Computed values

* 2H-S₂W (P6₃/mmc, #194), F incorporated on the S sublattice (F(S)): G₀W₀@r2SCAN + r2SCAN+rVV10 relaxation energies (remark: not converged with the cell's size; not checked against measurements) ε(+/0) − E_v 0.76 eV, acceptor ionization energy (0/-) 1.37 eV
* pristine Ru(0001), C atom (bonded to H, N and C, and to Ru of the surface; one of 2 alike) of intact adsorbed imidazole, adsorbed at an areal density of 0.99/nm²: r2SCAN ΔSCF on r2SCAN+rVV10 geometries (remark: not checked against measurements) core-level C 1s binding-energy shift (relative to C bonded to H, C and N in gaseous imidazole, 1.37 and 1.37 Å from its heavy neighbours, after adding the adsorbate-free surface's work function) -0.88 eV, initial-state part of the C 1s shift (relative to C bonded to H, C and N in gaseous imidazole, 1.37 and 1.37 Å from its heavy neighbours, after adding the adsorbate-free surface's work function) 2.42 eV, final-state (screening) part of the C 1s shift (relative to C bonded to H, C and N in gaseous imidazole, 1.37 and 1.37 Å from its heavy neighbours, after adding the adsorbate-free surface's work function) -3.30 eV